Calculations on single-layer InSe on top of polar single-layer α-In2Se3 (1×1 InSe on the tetrahedral side of a 1×1 polar layer strained to match, P toward InSe) with rev-vdW-DF2 with spin-orbit coupling (remark: not checked against measurements) yield a valence band maximum relative to the vacuum above (at Γ) of -5.230 eV, a share of the valence band maximum on layer 1 from the bottom of 100 %, a share of the valence band maximum on layer 2 from the bottom of 0.00 %, a conduction band minimum relative to the vacuum above (at Γ) of -4.859 eV, a share of the conduction band minimum on layer 1 from the bottom of 40 % and a share of the conduction band minimum on layer 2 from the bottom of 60 %.
With r2SCAN+rVV10, we obtain for Al0.67Sc0.33N (wurtzite, bulk) (ordered alloy with zigzag chains of the rarer cation, at +1% biaxial strain in its (0001) plane) (remark: not checked against measurements) a spontaneous polarization normal to (0001) (counted from the layered hexagonal structure) of 98.9 μC/cm².
Calculations on a C atom (bonded to H and 2 C; one of 3 alike) of intact adsorbed pyridine on clean GaAs(110) (surface concentration Γ = 0.74 nm⁻²) with HSE06 ΔSCF on r2SCAN+rVV10 geometries (remark: its lab check passed, but had no case like this; less sure, as electrons probably drifted into a level that the hole pulls down) yield a core-level C 1s binding energy (from the vacuum level of the adsorbate-free surface, calibrated to one measured line) of 290.47 eV.
Calculations on an O vacancy holding two H in amorphous In-Ga oxide (In:Ga = 3:1) (mean over sites) with HSE06 (relaxed in HSE06) (remark: a learned potential made the glass; not checked against measurements; only 4 of 8 sites gave a value; a larger cell would probably lower r2SCAN's barrier at most sites) yield a lowest single-hop barrier (charge 0, from two H on metals to H2) of 1.24 eV.
Calculations on bis(tert-butylimido)bis(dimethylamido)molybdenum adsorbed on a full inhibitor layer of acetylacetone (enol) (bound by Hacac → C5H7O2* + ½ H2; 2.7 per nm²), less one molecule per cell, on bare W(110) surface (1.48 nm² periodic slab model) with r2SCAN+rVV10 (remark: not checked against measurements; the inhibitors move aside, over an unknown barrier) yield a molecular adsorption energy (negative if bound) of -0.87 eV.
With r2SCAN+rVV10, we obtain for one NH3 molecule in hydrogenated amorphous silicon nitride (a-SiN:H, 20 at.% H, Si44N62H26 supercell) (site of lowest insertion energy in one supercell, nearest atom of the unperturbed glass 2.23 Å from its center, tightest contact N–H 2.13 Å, thermal motion neglected) (remark: the glass is a bond-switching model; for the intact gas, which may also react with the glass) a harmonic wavenumber of the guest with the glass held still (highest mode) of 3530 cm-1, a harmonic wavenumber of the guest with the glass held still (2nd highest mode) of 3480 cm-1, a harmonic wavenumber of the guest with the glass held still (3rd highest mode) of 3360 cm-1, a harmonic wavenumber of the guest with the glass held still (4th highest mode) of 1650 cm-1, a harmonic wavenumber of the guest with the glass held still (5th highest mode) of 1630 cm-1 and a harmonic wavenumber of the guest with the glass held still (6th highest mode) of 1140 cm-1.
With DFT (r2SCAN), we obtain for an In atom (bonded to 6 O; 3.54 Å from the defect) at an O vacancy holding one H (charge +1; as H on metal; the missing O was bonded to 4 In; nearest metals In at 2.1 Å, In at 2.2 Å, In at 2.3 Å, In at 2.6 Å and In at 3.5 Å) in amorphous In-Ga-Zn oxide (In:Ga:Zn = 10:1:1) (remark: such values missed their lab check, which had only other elements; a learned potential made the glass) a quadrupole coupling C_Q of ¹¹⁵In of -144 MHz and a field-gradient asymmetry η of 0.53.
With r2SCAN-D4/SMD//B3LYP-D4 with no outer waters, we obtain for the ligand exchange [Ca(H2O)9]²⁺ + C2H6O7P2²⁻ ⇄ [Ca(C2H6O7P2)(H2O)5]⁰ + 4 H2O in aqueous medium (ligand, in any protonation state: 1-hydroxyethane-1,1-diphosphonate) (remark: the same calculation in ωB97M-V/SMD missed its lab check; the method's mean absolute error on like measurements is 8.8 log units) a log10 of the binding constant at 25 °C of 14.4.